Calculations on the initial uptake of MoCl5 after the inhibitor pyridine (100 Pa; a full layer wherever it stays) on bare Mo(110) surface against an AlN(0001) surface with mixed NH$_{2}$/NH$_{3}$ termination, three NH$_{2}$ for every NH$_{3}$ on the top Al atoms (partial pressure of the precursor: 10 Pa) with transition-state theory on rev-vdW-DF2//r²SCAN+rVV10 (no better than guessing on published processes) (remark: this method missed its lab check on sticking probabilities; first steps on ideal surfaces, not a film's selectivity; this approach missed its lab check on selectivity; uptake on AlN may be too low; uptake on Mo(110) may be too high) yield a lg of the substrate-to-substrate uptake rate ratio, Mo(110) divided by AlN, T = 250 °C of 4.6.